At the revTPSS level, a neutral Al monovacancy (V<sub>Al</sub>) in ZrNbAl<sub>4</sub> (space group F-43m) (relative to the pure elements, supercell of 24 atoms) (remark: doubtful: it includes the strain energy of another functional's geometry) shows a formation enthalpy of 1.04 eV.